Relaxed structures from a DFT study of these cases:
- methoxo(methyl)bis(methylcyclopentadienyl)hafnium adsorbed on TiN(111), with a full layer of O in the places of the next N, and H on one O in three
- the reaction O-H* + Hf(MeCp)2Me(OMe) → O-Hf(MeCp)2(OMe)* + CH4 (Hf(MeCp)2Me(OMe) = methoxo(methyl)bis(methylcyclopentadienyl)hafnium) on TiN(111), with a full layer of O in the places of the next N, and H on one O in three
- the reaction O-H* + Hf(MeCp)2Me(OMe) → O-Hf(MeCp)2Me* + MeOH (Hf(MeCp)2Me(OMe) = methoxo(methyl)bis(methylcyclopentadienyl)hafnium) on TiN(111), with a full layer of O in the places of the next N, and H on one O in three

They can include metastable forms and reference structures, such as a clean host or a free molecule. Learned potentials proposed many of the starting structures, and made any amorphous part.

A slab (C13H23HfN63O42Ti84), relaxed in r2SCAN+rVV10 with the first 84 atoms held:
226
Lattice="13.6884 0 0 -6.8442 11.8545 0 0 0 32.5" pbc="T T F"
O 4.563 0 6
O 1.629 0.565 6
O 12.385 1.129 6
O 9.452 1.694 6
O 6.518 2.258 6
O 3.585 2.823 6
O 0.652 3.387 6
O -2.281 3.952 6
O 8.474 4.516 6
O 5.541 5.081 6
O 2.607 5.645 6
O -0.326 6.21 6
O -3.259 6.774 6
O 7.496 7.339 6
O 4.563 7.903 6
O 1.63 8.467 6
O -1.304 9.032 6
O -4.237 9.597 6
O 6.518 10.161 6
O 3.585 10.726 6
O 0.652 11.29 6
Ti 9.126 0 6.95
Ti 6.192 0.565 6.95
Ti 3.259 1.129 6.95
Ti 0.326 1.694 6.95
Ti 11.081 2.258 6.95
Ti 8.148 2.823 6.95
Ti 5.215 3.387 6.95
Ti 2.281 3.952 6.95
Ti -0.652 4.516 6.95
Ti 10.103 5.081 6.95
Ti 7.17 5.645 6.95
Ti 4.237 6.21 6.95
Ti 1.304 6.774 6.95
Ti -1.63 7.339 6.95
Ti -4.563 7.903 6.95
Ti 6.192 8.467 6.95
Ti 3.259 9.032 6.95
Ti 0.326 9.597 6.95
Ti -2.607 10.161 6.95
Ti -5.541 10.726 6.95
Ti 5.215 11.29 6.95
N 0 0 8.17
N 10.755 0.565 8.17
N 7.822 1.129 8.17
N 4.889 1.694 8.17
N 1.956 2.258 8.17
N -0.978 2.823 8.17
N 9.777 3.387 8.17
N 6.844 3.952 8.17
N 3.911 4.516 8.17
N 0.978 5.081 8.17
N -1.956 5.645 8.17
N 8.8 6.21 8.17
N 5.866 6.774 8.17
N 2.933 7.339 8.17
N 0 7.903 8.17
N -2.933 8.467 8.17
N 7.822 9.032 8.17
N 4.889 9.597 8.17
N 1.956 10.161 8.17
N -0.978 10.726 8.17
N -3.911 11.29 8.17
Ti 4.563 0 9.389
Ti 1.629 0.565 9.389
Ti 12.385 1.129 9.389
Ti 9.452 1.694 9.389
Ti 6.518 2.258 9.389
Ti 3.585 2.823 9.389
Ti 0.652 3.387 9.389
Ti -2.281 3.952 9.389
Ti 8.474 4.516 9.389
Ti 5.541 5.081 9.389
Ti 2.607 5.645 9.389
Ti -0.326 6.21 9.389
Ti -3.259 6.774 9.389
Ti 7.496 7.339 9.389
Ti 4.563 7.903 9.389
Ti 1.63 8.467 9.389
Ti -1.304 9.032 9.389
Ti -4.237 9.597 9.389
Ti 6.518 10.161 9.389
Ti 3.585 10.726 9.389
Ti 0.652 11.29 9.389
N 9.125 0.003 10.611
N 6.194 0.565 10.608
N 3.256 1.123 10.614
N 0.326 1.695 10.617
N 11.085 2.258 10.614
N 8.149 2.82 10.606
N 5.21 3.39 10.61
N 2.285 3.952 10.612
N -0.653 4.51 10.612
N 10.1 5.084 10.612
N 7.175 5.649 10.612
N 4.236 6.207 10.612
N 1.301 6.776 10.612
N -1.627 7.341 10.611
N 9.124 7.902 10.613
N 6.192 8.468 10.614
N 3.264 9.039 10.615
N 0.324 9.596 10.614
N -2.613 10.166 10.614
N -5.539 10.728 10.615
N 5.214 11.287 10.617
Ti 13.68 0.001 11.838
Ti 10.753 0.559 11.841
Ti 7.821 1.13 11.841
Ti 4.878 1.688 11.821
Ti 1.96 2.258 11.847
Ti 9.771 3.392 11.834
Ti 6.847 3.961 11.815
Ti 0.976 5.079 11.831
Ti -1.953 5.646 11.829
Ti 8.797 6.215 11.849
Ti 5.868 6.771 11.842
Ti 2.933 7.346 11.832
Ti 0.002 7.906 11.843
Ti -2.937 8.465 11.834
Ti 7.825 9.04 11.839
Ti 4.904 9.587 11.844
Ti 1.96 10.166 11.837
Ti -0.987 10.736 11.841
Ti -0.974 2.818 11.85
Ti 3.916 4.512 11.858
Ti -3.916 11.295 11.857
N 6.523 2.253 13.036
N 4.558 0.008 13.075
N 1.651 0.56 13.086
N 12.394 1.141 13.074
N 9.445 1.678 13.056
N 3.578 2.83 13.058
N 0.64 3.38 13.074
N -2.27 3.945 13.059
N 8.467 4.52 13.066
N 5.535 5.088 13.052
N 2.615 5.638 13.063
N -0.324 6.223 13.065
N -3.273 6.767 13.066
N 7.504 7.319 13.079
N 4.565 7.923 13.069
N 1.619 8.463 13.063
N -1.297 9.022 13.059
N -4.235 9.608 13.07
N 6.503 10.157 13.077
N 3.578 10.734 13.081
N 0.664 11.303 13.057
Ti 11.014 2.231 14.239
Ti 8.177 2.827 14.242
Ti 5.25 3.363 14.174
Ti -0.639 4.593 14.25
Ti 10.164 5.029 14.242
Ti 4.248 6.294 14.246
Ti 1.365 6.727 14.248
Ti -1.707 7.315 14.249
Ti 3.182 9.024 14.248
Ti 0.343 9.668 14.232
Ti -2.553 10.109 14.238
Ti 9.107 0.018 14.326
Ti 6.192 0.54 14.251
Ti 3.314 1.214 14.268
Ti 0.399 1.639 14.27
Ti 2.202 3.929 14.258
Ti 7.097 5.584 14.261
Ti -4.549 7.978 14.256
Ti 6.252 8.406 14.257
Ti -5.617 10.696 14.255
Ti 5.219 11.371 14.257
O 9.779 3.392 15.223
O -0.972 10.717 15.235
O 10.746 0.569 15.268
O 1.974 2.263 15.277
O 6.825 3.837 15.338
O 3.9 4.523 15.322
O 0.975 5.085 15.261
O -1.959 5.645 15.258
O 5.867 6.754 15.265
O 2.933 7.347 15.257
O -2.928 8.469 15.265
O 7.824 9.028 15.271
O 1.951 10.166 15.257
O 6.843 11.852 15.271
O 7.725 1.217 15.392
O 4.999 1.768 15.393
O -0.986 2.824 15.386
O 8.8 6.195 15.39
O 0.001 7.905 15.379
O 4.887 9.595 15.387
O -3.904 11.293 15.393
H -1.053 2.835 16.348
H 4.029 4.498 16.286
H 0 7.906 16.342
H 8.835 6.193 16.354
H 4.88 9.594 16.351
H -3.945 11.266 16.355
H 8.395 3.977 17.034
Hf 6.408 2.304 17.125
H -1.789 11.309 17.079
H 9.738 1.638 17.168
H 5.555 5.069 17.182
H 0.813 10.54 17.228
C 5.324 4.19 17.794
C 5.361 0.139 17.85
C 8.407 3.317 17.898
H 4.234 4.106 17.939
C 9.409 2.265 17.985
H 3.588 1.463 18.144
C 0.894 11.01 18.206
H 1.877 11.477 18.278
C 6.651 0.151 18.429
C 4.597 1.186 18.417
H 5.688 4.434 18.794
H 11.278 0.596 19.011
H 0.839 10.228 18.97
C 8.37 3.912 19.22
C 9.867 2.185 19.282
C 6.677 1.22 19.36
C 5.409 1.836 19.371
H 7.769 4.766 19.501
C 10.83 1.177 19.82
H 7.529 1.517 19.953
H 5.125 2.678 19.979
C 9.229 3.221 20.041
H 11.638 1.651 20.384
H 10.344 0.471 20.503
H 9.391 3.409 21.096

A slab (C13H23HfN63O42Ti84), relaxed in r2SCAN+rVV10 with the first 84 atoms held:
226
Lattice="13.6884 0 0 -6.8442 11.8545 0 0 0 32.5" pbc="T T F"
O 4.563 0 6
O 1.63 0.564 6
O 12.385 1.129 6
O 9.452 1.694 6
O 6.518 2.258 6
O 3.585 2.822 6
O 0.652 3.387 6
O -2.281 3.952 6
O 8.474 4.516 6
O 5.541 5.08 6
O 2.607 5.645 6
O -0.326 6.21 6
O -3.259 6.774 6
O 7.496 7.338 6
O 4.563 7.903 6
O 1.63 8.468 6
O -1.304 9.032 6
O -4.237 9.596 6
O 6.518 10.161 6
O 3.585 10.726 6
O 0.652 11.29 6
Ti 9.126 0 6.95
Ti 6.192 0.564 6.95
Ti 3.259 1.129 6.95
Ti 0.326 1.694 6.95
Ti 11.081 2.258 6.95
Ti 8.148 2.822 6.95
Ti 5.215 3.387 6.95
Ti 2.281 3.952 6.95
Ti -0.652 4.516 6.95
Ti 10.103 5.08 6.95
Ti 7.17 5.645 6.95
Ti 4.237 6.21 6.95
Ti 1.304 6.774 6.95
Ti -1.63 7.338 6.95
Ti -4.563 7.903 6.95
Ti 6.192 8.468 6.95
Ti 3.259 9.032 6.95
Ti 0.326 9.596 6.95
Ti -2.607 10.161 6.95
Ti -5.541 10.726 6.95
Ti 5.215 11.29 6.95
N 0 0 8.169
N 10.755 0.564 8.169
N 7.822 1.129 8.169
N 4.889 1.694 8.169
N 1.956 2.258 8.169
N -0.978 2.822 8.169
N 9.778 3.387 8.169
N 6.844 3.952 8.169
N 3.911 4.516 8.169
N 0.978 5.08 8.169
N -1.956 5.645 8.169
N 8.8 6.21 8.169
N 5.866 6.774 8.169
N 2.933 7.338 8.169
N 0 7.903 8.169
N -2.933 8.468 8.169
N 7.822 9.032 8.169
N 4.889 9.596 8.169
N 1.956 10.161 8.169
N -0.978 10.726 8.169
N -3.911 11.29 8.169
Ti 4.563 0 9.389
Ti 1.63 0.564 9.389
Ti 12.385 1.129 9.389
Ti 9.452 1.694 9.389
Ti 6.518 2.258 9.389
Ti 3.585 2.822 9.389
Ti 0.652 3.387 9.389
Ti -2.281 3.952 9.389
Ti 8.474 4.516 9.389
Ti 5.541 5.08 9.389
Ti 2.607 5.645 9.389
Ti -0.326 6.21 9.389
Ti -3.259 6.774 9.389
Ti 7.496 7.338 9.389
Ti 4.563 7.903 9.389
Ti 1.63 8.468 9.389
Ti -1.304 9.032 9.389
Ti -4.237 9.596 9.389
Ti 6.518 10.161 9.389
Ti 3.585 10.726 9.389
Ti 0.652 11.29 9.389
N 9.122 0.006 10.615
N 6.199 0.567 10.614
N 3.263 1.126 10.614
N 0.323 1.696 10.611
N 11.084 2.258 10.612
N 8.145 2.817 10.615
N 5.212 3.39 10.613
N 2.286 3.954 10.612
N -0.651 4.512 10.611
N 10.098 5.081 10.612
N 7.174 5.643 10.615
N 4.236 6.206 10.613
N 1.301 6.777 10.611
N -1.626 7.342 10.609
N 9.124 7.902 10.609
N 6.189 8.47 10.611
N 3.262 9.037 10.614
N 0.326 9.595 10.612
N -2.609 10.168 10.613
N -5.54 10.727 10.61
N 5.209 11.287 10.615
Ti 13.685 0.003 11.838
Ti 10.75 0.562 11.843
Ti 4.897 1.692 11.841
Ti 1.956 2.259 11.829
Ti -0.979 2.822 11.846
Ti 9.772 3.386 11.836
Ti 6.847 3.948 11.842
Ti 0.98 5.082 11.832
Ti -1.955 5.646 11.826
Ti 8.8 6.22 11.837
Ti 5.867 6.773 11.836
Ti 2.931 7.341 11.834
Ti 0.001 7.907 11.846
Ti -2.932 8.47 11.832
Ti 7.82 9.032 11.834
Ti 4.894 9.591 11.842
Ti 1.959 10.171 11.84
Ti -0.979 10.733 11.836
Ti -3.923 11.289 11.836
Ti 7.822 1.129 11.861
Ti 3.912 4.517 11.85
N 4.565 0.001 13.071
N 1.641 0.556 13.064
N 12.387 1.14 13.064
N 9.437 1.685 13.075
N 6.529 2.246 13.077
N 3.587 2.836 13.063
N 0.641 3.383 13.064
N -2.269 3.947 13.056
N 8.471 4.515 13.07
N 5.53 5.077 13.068
N 2.618 5.637 13.069
N -0.322 6.225 13.062
N -3.272 6.769 13.059
N 7.505 7.326 13.064
N 4.564 7.918 13.067
N 1.621 8.461 13.059
N -1.3 9.026 13.056
N -4.234 9.614 13.061
N 6.5 10.158 13.067
N 3.583 10.731 13.079
N 0.655 11.311 13.076
Ti 3.276 1.207 14.24
Ti 0.385 1.639 14.245
Ti 11.017 2.23 14.225
Ti 5.273 3.34 14.245
Ti -0.638 4.6 14.241
Ti 10.165 5.029 14.234
Ti 1.367 6.723 14.25
Ti -1.707 7.319 14.241
Ti -4.551 7.982 14.237
Ti 6.256 8.417 14.245
Ti 3.18 9.014 14.243
Ti 0.336 9.663 14.207
Ti -2.544 10.113 14.245
Ti -5.619 10.698 14.243
Ti 6.177 0.561 14.308
Ti 8.145 2.835 14.29
Ti 2.204 3.925 14.25
Ti 7.097 5.614 14.25
Ti 4.255 6.289 14.252
Ti 5.22 11.372 14.253
Ti 2.296 11.848 14.317
O 4.876 1.691 15.245
O 9.79 3.4 15.215
O -0.993 10.72 15.248
O 13.687 0 15.268
O 10.76 0.574 15.29
O 1.957 2.255 15.264
O 6.842 3.959 15.27
O 0.976 5.081 15.266
O -1.959 5.647 15.258
O 5.871 6.775 15.267
O 2.934 7.346 15.268
O -2.935 8.472 15.26
O 7.823 9.033 15.266
O 1.959 10.154 15.252
O -0.974 2.829 15.38
O 3.912 4.511 15.384
O 8.808 6.211 15.381
O -0.003 7.904 15.378
O 4.891 9.591 15.38
O -3.914 11.291 15.378
O 7.824 1.131 15.612
H -0.931 2.854 16.341
H 3.929 4.469 16.347
H 8.848 6.262 16.342
H -0.024 7.889 16.341
H 4.897 9.561 16.342
H -3.948 11.291 16.34
H 0.435 10.101 16.775
H 8.45 4.074 17.002
H 10.553 2.383 17.052
H 4.994 1.631 17.528
H 5.831 3.189 17.471
H 3.526 10.822 17.516
H 2.868 9.202 17.718
C 0.454 10.572 17.733
Hf 7.766 1.203 17.795
C 8.768 3.47 17.832
C 9.859 2.567 17.853
C 5.776 2.229 17.996
H -1.645 11.208 18.004
C 2.974 10.174 18.205
C -0.639 11.154 18.389
C 1.619 10.732 18.527
H 11.547 0.598 18.768
H 5.481 2.421 19.031
C 9.891 1.919 19.106
C 8.111 3.368 19.077
H 3.571 10.048 19.109
H 7.233 3.915 19.374
C 11.021 1.076 19.595
C -0.171 11.683 19.615
C 1.206 11.393 19.709
C 8.791 2.412 19.856
H 11.743 1.71 20.119
H 10.709 0.303 20.297
H 6.084 0.355 20.35
H 1.841 11.637 20.545
H 8.529 2.119 20.862

A slab (C14H27HfN63O43Ti84), relaxed in r2SCAN+rVV10 with the first 84 atoms held:
232
Lattice="13.6884 0 0 -6.8442 11.8545 0 0 0 32.5" pbc="T T F"
O 4.563 0 6
O 1.629 0.565 6
O 12.385 1.129 6
O 9.452 1.694 6
O 6.518 2.258 6
O 3.585 2.823 6
O 0.652 3.387 6
O -2.281 3.952 6
O 8.474 4.516 6
O 5.541 5.081 6
O 2.607 5.645 6
O -0.326 6.21 6
O -3.259 6.774 6
O 7.496 7.339 6
O 4.563 7.903 6
O 1.63 8.467 6
O -1.304 9.032 6
O -4.237 9.597 6
O 6.518 10.161 6
O 3.585 10.726 6
O 0.652 11.29 6
Ti 9.126 0 6.95
Ti 6.192 0.565 6.95
Ti 3.259 1.129 6.95
Ti 0.326 1.694 6.95
Ti 11.081 2.258 6.95
Ti 8.148 2.823 6.95
Ti 5.215 3.387 6.95
Ti 2.281 3.952 6.95
Ti -0.652 4.516 6.95
Ti 10.103 5.081 6.95
Ti 7.17 5.645 6.95
Ti 4.237 6.21 6.95
Ti 1.304 6.774 6.95
Ti -1.63 7.339 6.95
Ti -4.563 7.903 6.95
Ti 6.192 8.467 6.95
Ti 3.259 9.032 6.95
Ti 0.326 9.597 6.95
Ti -2.607 10.161 6.95
Ti -5.541 10.726 6.95
Ti 5.215 11.29 6.95
N 0 0 8.17
N 10.755 0.565 8.17
N 7.822 1.129 8.17
N 4.889 1.694 8.17
N 1.956 2.258 8.17
N -0.978 2.823 8.17
N 9.777 3.387 8.17
N 6.844 3.952 8.17
N 3.911 4.516 8.17
N 0.978 5.081 8.17
N -1.956 5.645 8.17
N 8.8 6.21 8.17
N 5.866 6.774 8.17
N 2.933 7.339 8.17
N 0 7.903 8.17
N -2.933 8.467 8.17
N 7.822 9.032 8.17
N 4.889 9.597 8.17
N 1.956 10.161 8.17
N -0.978 10.726 8.17
N -3.911 11.29 8.17
Ti 4.563 0 9.389
Ti 1.629 0.565 9.389
Ti 12.385 1.129 9.389
Ti 9.452 1.694 9.389
Ti 6.518 2.258 9.389
Ti 3.585 2.823 9.389
Ti 0.652 3.387 9.389
Ti -2.281 3.952 9.389
Ti 8.474 4.516 9.389
Ti 5.541 5.081 9.389
Ti 2.607 5.645 9.389
Ti -0.326 6.21 9.389
Ti -3.259 6.774 9.389
Ti 7.496 7.339 9.389
Ti 4.563 7.903 9.389
Ti 1.63 8.467 9.389
Ti -1.304 9.032 9.389
Ti -4.237 9.597 9.389
Ti 6.518 10.161 9.389
Ti 3.585 10.726 9.389
Ti 0.652 11.29 9.389
N 9.123 0.004 10.612
N 6.196 0.566 10.61
N 3.258 1.126 10.612
N 0.322 1.697 10.613
N 11.084 2.26 10.613
N 8.147 2.82 10.612
N 5.212 3.392 10.612
N 2.286 3.954 10.612
N -0.653 4.512 10.613
N 10.1 5.084 10.613
N 7.174 5.648 10.613
N 4.237 6.207 10.612
N 1.302 6.777 10.612
N -1.626 7.34 10.612
N 9.124 7.9 10.613
N 6.19 8.472 10.614
N 3.264 9.034 10.613
N 0.326 9.592 10.611
N -2.612 10.164 10.611
N -5.539 10.728 10.613
N 5.213 11.287 10.614
Ti -0.001 0.002 11.838
Ti 10.754 0.564 11.837
Ti 7.822 1.131 11.849
Ti 4.888 1.696 11.829
Ti 1.955 2.26 11.834
Ti 9.776 3.389 11.836
Ti 6.845 3.955 11.834
Ti 0.978 5.081 11.834
Ti -1.956 5.646 11.834
Ti 5.867 6.776 11.835
Ti 2.935 7.34 11.835
Ti 0 7.903 11.849
Ti -2.933 8.468 11.834
Ti 7.822 9.034 11.837
Ti 1.959 10.162 11.832
Ti -0.979 10.725 11.827
Ti -3.914 11.291 11.85
Ti -0.979 2.823 11.852
Ti 3.912 4.519 11.851
Ti 8.799 6.213 11.851
Ti 4.889 9.597 11.852
N 1.638 0.556 13.069
N 12.387 1.142 13.07
N 9.439 1.689 13.068
N 6.526 2.253 13.061
N 3.587 2.837 13.064
N 0.641 3.383 13.068
N -2.272 3.945 13.067
N 8.475 4.526 13.07
N 5.53 5.079 13.068
N 2.617 5.637 13.068
N -0.323 6.223 13.067
N -3.271 6.77 13.068
N 7.505 7.33 13.07
N 4.565 7.918 13.069
N 1.62 8.462 13.064
N -1.296 9.023 13.062
N -4.237 9.611 13.067
N 6.508 10.16 13.073
N 3.591 10.721 13.072
N 0.655 11.301 13.059
N -2.292 11.852 13.059
Ti 6.127 0.544 14.24
Ti 3.275 1.206 14.244
Ti 11.004 2.232 14.246
Ti 5.275 3.334 14.245
Ti -0.636 4.598 14.248
Ti 10.164 5.028 14.248
Ti 4.253 6.293 14.249
Ti 1.366 6.722 14.248
Ti -1.706 7.314 14.25
Ti -4.546 7.986 14.248
Ti 6.254 8.415 14.25
Ti 0.339 9.672 14.233
Ti -2.551 10.112 14.239
Ti 0.39 1.642 14.25
Ti 8.156 2.886 14.255
Ti 2.205 3.927 14.25
Ti 7.093 5.616 14.252
Ti 3.18 9.011 14.25
Ti -5.615 10.702 14.266
Ti 5.226 11.373 14.251
Ti 2.328 11.812 14.26
O -0.003 0.004 15.273
O 10.749 0.568 15.279
O 4.893 1.695 15.261
O 1.961 2.26 15.271
O 9.779 3.391 15.265
O 6.843 3.949 15.279
O 0.978 5.082 15.27
O -1.956 5.646 15.27
O 5.867 6.773 15.273
O 2.933 7.34 15.27
O -2.929 8.471 15.269
O 7.822 9.031 15.273
O 1.949 10.161 15.273
O -0.97 10.723 15.255
O 7.802 1.119 15.368
O -0.977 2.824 15.381
O 3.912 4.52 15.378
O 8.801 6.211 15.383
O 0.002 7.903 15.383
O 4.887 9.599 15.385
O -3.903 11.295 15.371
H -0.965 2.825 16.343
H 3.924 4.528 16.34
H 8.806 6.229 16.345
H 0.016 7.881 16.346
H 4.89 9.598 16.347
H -3.77 11.346 16.332
H 7.666 1.119 16.361
H -1.97 11.198 17.199
H 9.376 2.123 17.308
H 0.362 9.994 17.321
H 2.716 11.327 17.501
H 4.14 0.923 17.574
H 5.686 3.542 17.745
H 8.192 3.351 17.769
C 4.545 0.003 18.005
O 7.564 1.385 17.964
C 8.589 2.362 18.026
H 3.98 3.221 18.084
C 0.389 10.108 18.396
C 4.917 3.575 18.522
H 3.482 10.206 18.626
C 2.792 11.053 18.553
H -3.086 11.356 18.58
H 4.785 4.62 18.82
H 9.035 2.401 19.025
H -1.612 9.371 19.048
H 10.084 0.029 19.101
C 1.467 10.666 19.117
Hf 6.359 0.46 19.259
C -0.658 9.805 19.307
C 5.281 2.726 19.699
H 3.453 1.507 20.015
H 7.361 3.351 20.155
C 4.461 1.749 20.315
C 6.518 2.719 20.386
C 1.057 10.771 20.469
C -0.246 10.208 20.59
H 1.664 11.15 21.279
C 5.19 1.132 21.355
C 6.476 1.731 21.395
H -0.811 10.11 21.503
H 4.827 0.357 22.011
H 7.266 1.499 22.092
